Computed values

Crystal & System & Theory & Remark & Result \\
\hline
Ti(CH3)2Cp2 adsorbed on Al-terminated Al3Ti(110) precovered with 2.7 CH3CH(CH2)CH3 per nm² & 1.87 nm² cell & rev-vdW-DF2 & this method missed its lab check on clean surfaces; the program warned about an electronic state; an adsorbed state may be short-lived; it may split as it lands & adsorption energy (negative if bound) -0.92 eV \\
CH2/cubic TaN(100) adsorption system (bare surface, distorted) & not dissociated, surface concentration 0.65E14 cm-2 & vdW-DF2 & the same calculation in r2SCAN+rVV10 missed its lab check; the clean slab has a lower form in this method; the thin slab distorts; the surface is metastable, as it has a lower form & adsorption energy (negative if bound) -4.06 eV \\
MeCHO adsorbed on amorphous Si3N4 with 4.3 NH2 and 4.3 NH per nm² & not dissociated, surface concentration 0.86E14 cm-2 & rev-vdW-DF2//r²SCAN+rVV10 & not checked against measurements; one small patch, and a learned potential made the glass; the surface is metastable, as it has a lower form; at best metastable, as a reacted form is lower in r2SCAN+rVV10 & adsorption energy (negative if bound) -0.67 eV \\
pyridine adsorbed on chlorinated monoclinic HfO2(-111), with 2.3 terminal Cl and 6.9 bridging Cl per nm² & coverage 0.76 per nm², intact & rev-vdW-DF2//r²SCAN+rVV10 & not checked against measurements & adsorption energy (negative if bound) -0.42 eV \\
(2,4-dimethylpentadienyl)(ethylcyclopentadienyl)ruthenium adsorbed on amorphous SiO2 with 4.1 F per nm² & not dissociated, surface concentration 0.69E14 cm-2 & HSE06-D3//r²SCAN+rVV10 & not checked against measurements; one small patch, and a learned potential made the glass; the surface is metastable, as it has a lower form & adsorption energy (negative if bound) -0.86 eV \\
ZrCp(NMe2)3 adsorbed on chlorinated rutile TiO2(110), with 2.6 terminal Cl and 2.6 bridging Cl per nm² & coverage 0.87 per nm², intact & r²SCAN+rVV10 & not checked against measurements; the gap nearly closes, so it's sensitive to the cell and method; depends on the slab's thickness & adsorption energy (negative if bound) -1.37 eV \\
MoO2Br on the Si-terminated tetragonal MoSi2(112) surface at an initial O coverage of 12.1 atoms/nm² & simulation cell of 1.24 nm² in the surface plane & optB88-vdW//rev-vdW-DF2 & the same calculation in rev-vdW-DF2 missed its lab check on clean surfaces; the surface itself rearranges; the layer has a lower arrangement that the search missed; may include a further rebuilding of the surface & adsorption energy (negative if bound) -2.79 eV; change in adsorption energy from the clean surface (positive if weaker) 2.06 eV \\
HBr/hydroxylated bixbyite In2O3(111), bridging OH density 3.4 nm⁻² & not dissociated, surface concentration 0.56E14 cm-2 & r²SCAN+rVV10 & not checked against measurements; at best metastable, as a reacted form is lower in r2SCAN+rVV10 & adsorption energy (negative if bound) -0.37 eV \\
AlF2I adsorbed on Al/Co-terminated CoAl(110) & - & rev-vdW-DF2 & this method missed its lab check; a pose with a barely broken bond is lower; some starts fell apart, so it may be short-lived & adsorption energy (negative if bound) -1.91 eV; formation energy (against Al(s), HF(g), HI(g) and H2(g)) -5.29 eV \\
H2O/Mo(110) & - & RPBE//rev-vdW-DF2 & the same calculation in rev-vdW-DF2 missed its lab check & adsorption energy (negative if bound) -0.29 eV \\
SnCl4 on am-Al2O3 with a surface OH concentration of 7.2×10¹⁴ cm⁻² & not dissociated, surface concentration 0.90E14 cm-2 & r²SCAN+rVV10 & not checked against measurements; one small patch, and a learned potential made the glass; the surface is metastable, as it has a lower form & adsorption energy (negative if bound) -1.61 eV \\
H2Se adsorbed on H-terminated Si(100)-(2×1) with one H per dimer atom & not dissociated, surface concentration 0.85E14 cm-2 & rev-vdW-DF2//r²SCAN+rVV10 & not checked against measurements & adsorption energy (negative if bound) -0.17 eV \\
SiHI3* on TiSi2(131) (C54 phase, Si/Ti termination, cell with a < b < c) & - & rev-vdW-DF2 & this method missed its lab check; an adsorbate has partly split; some starts fell apart, so it may be short-lived & adsorption energy (negative if bound) -2.63 eV; formation energy (against HI(g), SiH4(g) and H2(g)) -4.64 eV \\
SiI3N(C(CH3)(NCH(CH3)2))(CH(CH3)2) adsorbed on Ni/Si-terminated NiSi(111) & - & RPBE//rev-vdW-DF2 & the same calculation in rev-vdW-DF2 missed its lab check; a lower, chelated state may have been missed & adsorption energy (negative if bound) 1.10 eV; formation energy (against CH4(g), NH3(g), SiH4(g), HI(g) and H2(g)) 7.61 eV \\
1,3-cyclohexadiene on the Cu(111) surface & chd: 1,3-cyclohexadiene & rev-vdW-DF2 & this method missed its lab check & adsorption energy (negative if bound) -0.69 eV; formation energy (against CH4(g) and H2(g)) 5.86 eV \\
CH3OH/Rh(111) & - & rev-vdW-DF2 & this method missed its lab check & adsorption energy (negative if bound) -0.66 eV; formation energy (against CH4(g), H2O(g) and H2(g)) 0.52 eV \\
atomic O on bare beta-Ga2O3(010) & 0.73 adsorbates per nm² & r²SCAN+rVV10 & not checked against measurements; the gap nearly closes, so it's sensitive to the cell and method; the surface is metastable, as it has a lower form & adsorption energy (negative if bound) -2.89 eV; adsorption energy (against half a free O2 molecule) -0.05 eV \\
CF2 on free-standing monolayer MoS2 with 1/16 of the top-layer S atoms removed & not dissociated, surface concentration 0.72E14 cm-2 & rev-vdW-DF2//r²SCAN+rVV10 & not checked against measurements & adsorption energy (negative if bound) -1.59 eV \\
adsorbed PH3 on Al/Ir-terminated IrAl(110) & - & RPBE//rev-vdW-DF2 & the same calculation in rev-vdW-DF2 missed its lab check & adsorption energy (negative if bound) -1.30 eV \\
Pt(MeCp)Me3 adsorbed on fluorinated wurtzite ZnO(10-10), with 11.9 F per nm² & not dissociated, surface concentration 0.75E14 cm-2 & rev-vdW-DF2//r²SCAN+rVV10 & not checked against measurements; the surface is metastable, as it has a lower form; a bond of the surface opens & adsorption energy (negative if bound) -0.82 eV \\
SiBr2I2 adsorbed on Si-terminated HfSi(210) (axes b < c < a) & - & r²SCAN+rVV10//rev-vdW-DF2 & the same calculation in rev-vdW-DF2 missed its lab check; an adsorbate has partly split; some starts fell apart, so it may be short-lived & adsorption energy (negative if bound) -3.03 eV; formation energy (against HBr(g), SiH4(g), HI(g) and H2(g)) -5.96 eV \\
TiCl4 adsorbed on bare InAs(110) & coverage 0.64 per nm², intact & ωB97M-V//r²SCAN+rVV10 & the same calculation in r2SCAN+rVV10 missed its lab check & adsorption energy (negative if bound) -1.05 eV \\
BH2Cl/Ir(111) & - & RPBE//rev-vdW-DF2 & the same calculation in rev-vdW-DF2 missed its lab check & adsorption energy (negative if bound) -1.23 eV; formation energy (against BH3(g), HCl(g) and H2(g)) -2.11 eV \\
CHF3 adsorbed on a bare TiN(100) slab & not dissociated, surface concentration 0.86E14 cm-2 & rev-vdW-DF2 & the same calculation in r2SCAN+rVV10 missed its lab check; the program warned about an electronic state & adsorption energy (negative if bound) -0.29 eV \\